NO on the Si-terminated (111) surface of CoSi2 precovered with 2.7 Co/nm², surface cell area 1.12 nm²; rev-vdW-DF2 (remark: this method missed its lab check on clean surfaces; the program warned about an electronic state); adsorption energy E_ads (negative = bound): -2.89 eV; change in E_ads with respect to the pristine surface (positive = less strongly bound): -1.15 eV